Q: What does rev-vdW-DF2 give for Nb3TeS5 (P31m)?
A: The lowest optical phonon at the zone centre (negative if imaginary) is 97.02 cm⁻¹.